First-principles data

S diffusing interstitially in titanium (Ti) (P63/mmc, No. 194) (highest-lying saddle configuration for diffusion in 3D, sulfur neighboured by 6 Ti, host titanium dislodged from lattice sites) was studied in r²SCAN, where its Bader charge on S equals -1.74 e and its Bader atomic volume of sulfur equals 19.6 Å^3. Within r2SCAN on r2SCAN+rVV10 geometries, an S atom (in O2S; bonded to 2 O, and to C of the surface) of reacted SO2 (turned into CH3O2S (with CH3 from the slab, on Si)) on α-cristobalite SiO2(101) with 2.4 OSiMe3 and 2.4 OH per nm² (coverage 0.61 per nm²) (remark: one of several forms of this termination; other products may be lower) is found to have a ground-state Bader charge of S of 1.89 e, a net Bader charge of the core-ionized sulfur atom, core-hole charge included of 1.46 e and a number of electrons gained by the adsorbate on core-hole formation from Bader analysis, which overestimates the charge transfer of 0.56. Within r2SCAN on r2SCAN+rVV10 geometries, an S atom (in SH; bonded to H, and to Al of the surface; accepting an H bond from O) of reacted H2S (split into SH (on Al) and H (on O)) on bare α-Al2O3(1-102) (coverage 0.82 per nm²) (remark: other products may be lower) is found to have a ground-state Bader charge of S of -0.64 e, a net Bader charge of the core-ionized sulfur atom, core-hole charge included of -0.35 e and a number of electrons gained by the adsorbate on core-hole formation from Bader analysis, which overestimates the charge transfer of 0.21. Within r2SCAN on r2SCAN+rVV10 geometries, an S atom (bonded to H and C, and to Hf of the surface) of intact adsorbed EtSH on hydroxylated monoclinic HfO2(-111), with 2.3 terminal OH, 2.3 bridging OH and 2.3 H2O per nm² (coverage 0.76 per nm²) is found to have a ground-state Bader charge of S of -0.09 e, a net Bader charge of the core-ionized sulfur atom, core-hole charge included of -0.09 e and a number of electrons gained by the adsorbate on core-hole formation from Bader analysis, which overestimates the charge transfer of 0.18.